First-principles data

amorphous Al2O3 with 7.2 OH per nm², reaction SiH3Me → SiH2Me* + H* (SiH3Me = methylsilane), 1.11 nm² cell
functional: r2SCAN+rVV10
remark: this method missed its lab check on barriers; one patch of a glass that a learned potential made; the slab has a lower form
apparent barrier (transition state vs. separated reactants): 0.46 eV

amorphous carbon-doped silicon oxide (SiCOH) with a methyl/Si molar ratio of two thirds (represented by Si₂₇C₁₈O₄₅H₅₄), reaction Si-CH3 + HBr → Si-Br + CH4 of one molecule with one Si-CH3 bond, attack on Si bonded to 3 O and 1 C, cleaving one 1.85 Å bond to C that carries 3 H and 1 Si, at 111°, 111° and 111° to that bond, site chosen for low product energy
functional: r2SCAN on r2SCAN+rVV10 geometries
remark: barely checked against measurements; the glass is a bond-switching model; probably about 0.2 eV too low, to judge by coupled cluster on molecules
energy of the transition state with respect to the separated reactants (free molecule and glass): 1.78 eV
barrier height from the molecule's lowest-energy configuration adjacent to the bond: 1.61 eV

a-HfO₂ with a surface OH coverage of 6.7 per nm², reaction O-H* + HfCp(NMe2)3 → O-Hf(C5H5)(NMe2)2* + HNMe2 (HfCp(NMe2)3 = (cyclopentadienyl)tris(dimethylamido)hafnium) at a full inhibitor layer of bis(dimethylamino)dimethylsilane (bound by SiMe2(NMe2)2 + H* → SiC4H12N* + C2H7N; 1.7 per nm²), 1.19 nm² supercell
functional: optB88-vdW//r2SCAN+rVV10
remark: not checked against measurements; one patch of a glass that a learned potential made
apparent barrier (transition state vs. separated reactants): 1.03 eV
energy barrier with respect to the adsorbed state: 2.04 eV
ΔETS = ETS(with inhibitor) − ETS(without inhibitor), best site on each surface: 2.77 eV

amorphous SiO2 with 4.1 OH per nm², reaction [C5H9O2]* + Ru(tmm)(CO)3 → [C5H9O2]Ru(tmm)(CO)2* + CO (Ru(tmm)(CO)3 = tricarbonyl(trimethylenemethane)ruthenium) at a full inhibitor layer of pivalic acid (bound by tBuCOOH + OH* → C5H9O2* + H2O; 2.8 per nm²), less one molecule per cell,, 1.45 nm² cell
functional: optB88-vdW//r2SCAN+rVV10
remark: not checked against measurements; an unconfirmed saddle; one patch of a glass that a learned potential made; the slab has a lower form
apparent barrier (transition state vs. separated reactants): 0.79 eV
energy barrier with respect to the adsorbed state: 1.76 eV

pristine W(110), reaction HfCp(NMe2)3 → C11H22HfN3* + H* (by C-H scission; HfCp(NMe2)3 = (cyclopentadienyl)tris(dimethylamido)hafnium) at a full inhibitor layer of ethanol (bound by EtOH → C2H5O* + ½ H2; 6.7 per nm²), 1.48 nm² supercell
functional: r2SCAN+rVV10
remark: not checked against measurements; an unconfirmed saddle
apparent barrier (transition state vs. separated reactants): 1.74 eV
energy barrier with respect to the adsorbed state: 2.51 eV
ΔETS = ETS(with inhibitor) − ETS(without inhibitor), best site on each surface: 4.95 eV

a-InGaZnO₄, reaction Zn-O + H2O → Zn-OH + H-O of one molecule with one Zn-O bond, at one representative 1.89 Å Zn–O bond, attacked Zn coordinated by 4 O, leaving O by 2 Ga and 1 Zn at 114° and 128° to that bond
functional: rev-vdW-DF2 on r2SCAN+rVV10 geometries
remark: barely checked against measurements; a learned potential made the glass; other bonds change too; probably about 0.2 eV too low, to judge by coupled cluster on molecules; the search is unsure in glasses with a metal; the attacked bond doesn't fully break
energy of the transition state with respect to the separated reactants (free molecule and glass): 1.41 eV

bare Mo(110), reaction Hf(NMe2)4 → C8H23HfN4* + H* (by C-H scission; Hf(NMe2)4 = tetrakis(dimethylamido)hafnium) at a full inhibitor layer of trimethoxy(propyl)silane (bound by Si(nPr)(OMe)3 → SiC5H13O2* + CH2O* + ½ H2; 2.0 per nm²), 1.54 nm² cell
functional: optB88-vdW//r2SCAN+rVV10
remark: not checked against measurements; the inhibitors move aside, over an unknown barrier
apparent barrier (transition state vs. separated reactants): 0.28 eV
energy barrier with respect to the adsorbed state: 1.26 eV
ΔETS = ETS(with inhibitor) − ETS(without inhibitor), best site on each surface: 3.05 eV
final-state energy with products adsorbed, relative to reactants at infinite separation: -0.74 eV

amorphous Si3N4 with 4.3 NH2 and 4.3 NH per nm², reaction [C2H3O2]* + HfI4 → I* + [C2H3O2]HfI3 at a full inhibitor layer of acetic acid (bound by AcOH + NH2* → C2H3O2* + NH3; 4.3 per nm²), less one molecule per cell,, 1.16 nm² cell
functional: rev-vdW-DF2//r2SCAN+rVV10
remark: not checked against measurements; its edge-sharing tetrahedra may be unusually reactive; one patch of a glass that a learned potential made; the slab has a lower form
apparent barrier (transition state vs. separated reactants): 0.85 eV
energy barrier with respect to the adsorbed state: 2.30 eV
final-state energy with products adsorbed, relative to reactants at infinite separation: -0.69 eV
reaction energy between isolated reactants and isolated products: 0.09 eV

pristine Cu(111), reaction Hf(NMe2)4 → C8H23HfN4* + H* (by C-H scission; Hf(NMe2)4 = tetrakis(dimethylamido)hafnium) at a full inhibitor layer of ethanol (bound by EtOH → C2H5O* + ½ H2; 4.7 per nm²), less one molecule per cell,, 1.48 nm² supercell
functional: optB88-vdW//r2SCAN+rVV10
remark: not checked against measurements; from a constrained structure, not a true saddle; the inhibitors move aside, over an unknown barrier
apparent barrier (transition state vs. separated reactants): 0.27 eV
energy barrier with respect to the adsorbed state: 1.27 eV

pristine Ru(0001), reaction Ru(EtCp)2 → C14H17Ru* + H* (by C-H scission; Ru(EtCp)2 = bis(ethylcyclopentadienyl)ruthenium) at a full inhibitor layer of 1,3-dimethylimidazol-2-ylidene (bound by IMe → C5H7N2* + ½ H2; 3.8 per nm²), 1.57 nm² supercell
functional: optB88-vdW//r2SCAN+rVV10
remark: not checked against measurements; a higher saddle may lie on the way
apparent barrier (transition state vs. separated reactants): 2.35 eV
energy barrier with respect to the adsorbed state: 3.18 eV
ΔETS = ETS(with inhibitor) − ETS(without inhibitor), best site on each surface: 4.03 eV

bare TiN(100) surface, reaction Hf(NMe2)4 → C8H23HfN4* + H* (by C-H scission, on the surface's metal atoms; Hf(NMe2)4 = tetrakis(dimethylamido)hafnium) at a full inhibitor layer of 3-hexyne (bound by hexyne → C6H9* + ½ H2; 2.8 per nm²), 1.78 nm² supercell
functional: r2SCAN+rVV10
remark: not checked against measurements; from a constrained structure, not a true saddle
apparent barrier (transition state vs. separated reactants): 0.97 eV
ΔETS = ETS(with inhibitor) − ETS(without inhibitor), best site on each surface: 3.03 eV

a-Ta₂O₅ with a surface OH coverage of 4.7 per nm², reaction O-[C5H13O2Si]* + Hf(NMe2)4 → O-Hf(NMe2)3* + [C5H13O2Si]NMe2 (Hf(NMe2)4 = tetrakis(dimethylamido)hafnium) at a full inhibitor layer of trimethoxy(propyl)silane (bound by Si(nPr)(OMe)3 + H* → SiC5H13O2* + CH4O; 1.6 per nm²), 1.27 nm² supercell
functional: ωB97M-V//r2SCAN+rVV10
remark: not checked against measurements; an unconfirmed saddle; one patch of a glass that a learned potential made; the slab has a lower form
apparent barrier (transition state vs. separated reactants): 0.51 eV
energy barrier with respect to the adsorbed state: 1.49 eV

amorphous SiOCN with 11% H (modelled as Si40O40N18C10H14), reaction Si-O + HF → Si-F + H-O of one molecule with one Si-O bond, at one 1.64 Å bond picked for a low product, with the attacked Si bonded to 3 O and 1 C, and the leaving O to 2 Si at an angle of 144° to the bond
functional: PBE0-D3(BJ) on r2SCAN+rVV10 geometries
remark: barely checked against measurements; the glass is a bond-switching model; probably about 0.2 eV too low, to judge by coupled cluster on molecules
energy of the transition state with respect to the separated reactants (free molecule and glass): 1.05 eV
barrier height from the molecule's lowest-energy configuration adjacent to the bond: 0.55 eV

amorphous SiCN:H dielectric whose H atomic fraction is 39% (represented by Si₃₆N₂₂C₂₈H₅₄), reaction Si-C + HBr → Si-Br + H-C of one molecule with one Si-C bond, for one representative 1.87 Å Si–C bond, attacked Si coordinated by 1 N and 3 C, leaving C by 2 H and 2 Si, at 105°, 113° and 117° to the breaking bond
functional: r2SCAN+rVV10
remark: barely checked against measurements; the glass is a bond-switching model; other bonds change too; probably about 0.2 eV too low, to judge by coupled cluster on molecules; the highest of 2 saddles
energy of the transition state with respect to the separated reactants (free molecule and glass): 1.93 eV
barrier height from the molecule's lowest-energy configuration adjacent to the bond: 2.37 eV

a-TiO₂ with a surface OH coverage of 4.1 per nm², reaction [C2H5O]* + Ru(tmm)(CO)3 → [C2H5O]Ru(tmm)(CO)2* + CO (Ru(tmm)(CO)3 = tricarbonyl(trimethylenemethane)ruthenium) at a full inhibitor layer of ethanol (bound by EtOH + OH* → C2H5O* + H2O; 4.1 per nm²), less one molecule per cell,, 1.46 nm² supercell
functional: HSE06-D3(BJ)//r2SCAN+rVV10
remark: not checked against measurements; an unconfirmed saddle; one patch of a glass that a learned potential made
apparent barrier (transition state vs. separated reactants): 1.05 eV
energy barrier with respect to the adsorbed state: 1.80 eV

Si₂₂C₂₂O₃₃H₆₆ model of organosilicate glass (SiCOH) with a methyl-to-silicon ratio of 1, reaction Si-O + HF → Si-F + H-O of one molecule with one Si-O bond, representative scissile bond of 1.62 Å, attacked Si center bearing 3 O and 1 C, departing O 2-fold coordinated by Si with a bond angle of 150°
functional: r2SCAN+rVV10
remark: barely checked against measurements; the glass is a bond-switching model; probably about 0.2 eV too low, to judge by coupled cluster on molecules
energy of the transition state with respect to the separated reactants (free molecule and glass): 0.84 eV
barrier height from the molecule's lowest-energy configuration adjacent to the bond: 1.36 eV

hydroxylated wurtzite ZnO(0001) with 5.6×10¹⁴ cm⁻² bridging OH groups, reaction O-H* + GaMe3 → O-GaMe2* + CH4 (first ligand exchange), 1.08 nm² surface cell
functional: RPBE//r2SCAN+rVV10
remark: r2SCAN+rVV10 missed its lab check on barriers; the polar slab has an unscreened field
apparent activation energy (TS relative to the separated reactants): 0.61 eV
backward barrier from the adsorbed products: 1.47 eV

amorphous WO₃ slab with a surface OH density of 4.1 per nm², modeling the native oxide on tungsten, reaction Ru(tmm)(CO)3 → Ru(tmm)(CO)2* + CO (Ru(tmm)(CO)3 = tricarbonyl(trimethylenemethane)ruthenium) at a full inhibitor layer of trimethoxy(propyl)silane (bound by Si(nPr)(OMe)3 + H* → SiC5H13O2* + CH4O; 2.0 per nm²), 1.46 nm² supercell
functional: r2SCAN+rVV10
remark: not checked against measurements; an unconfirmed saddle; one patch of a glass that a learned potential made
apparent barrier (transition state vs. separated reactants): 1.53 eV
energy barrier with respect to the adsorbed state: 2.09 eV
ΔETS = ETS(with inhibitor) − ETS(without inhibitor), best site on each surface: 0.60 eV

amorphous Si2N2O, reaction Si-N + H2 → Si-H + H-N of one molecule with one Si-N bond, mean over 3 typical bonds
functional: r2SCAN on r2SCAN+rVV10 geometries
remark: barely checked against measurements; a learned potential made the glass; probably about 0.2 eV too low, to judge by coupled cluster on molecules; at some sites the attacked bond doesn't fully break
energy of the transition state with respect to the separated reactants (free molecule and glass): 2.95 eV
barrier height from the molecule's lowest-energy configuration adjacent to the bond: 2.28 eV

hydroxylated m-ZrO₂(1̄11), bridging OH coverage 4.5 nm⁻², reaction O-H* + MoCl5 → O-MoCl4* + HCl at a full inhibitor layer of acetic acid (bound by AcOH + OH* → C2H3O2* + H2O; 4.5 per nm²), less one molecule per cell,, 1.33 nm² supercell
functional: r2SCAN+rVV10
remark: not checked against measurements; an unconfirmed saddle
apparent barrier (transition state vs. separated reactants): -0.52 eV
energy barrier with respect to the adsorbed state: 0.47 eV
ΔETS = ETS(with inhibitor) − ETS(without inhibitor), best site on each surface: 1.57 eV

BPSG with an atomic ratio B:P:Si = 3:2:14 (modeled as Si₂₈B₆P₄O₇₅), reaction Si-O + HF → Si-F + H-O of one molecule with one Si-O bond, one typical bond, r = 1.62 Å, θ(Si–O–Si) = 143°, nearest neighbors of attacked Si: 4 O, of leaving O: 2 Si
functional: rev-vdW-DF2 on r2SCAN+rVV10 geometries
remark: barely checked against measurements; the glass is a bond-switching model; probably about 0.2 eV too low, to judge by coupled cluster on molecules; the highest of 2 saddles
energy of the transition state with respect to the separated reactants (free molecule and glass): 1.03 eV
barrier height from the molecule's lowest-energy configuration adjacent to the bond: 1.20 eV